With RPBE, we obtain for BaSrTiSnO6 (F-43m) (remark: doubtful: it includes the strain energy of another functional's geometry) a mixing energy relative to Ba2TiSnO6 and Sr2TiSnO6 in the Fm-3m structure of 3.979 meV atom⁻¹.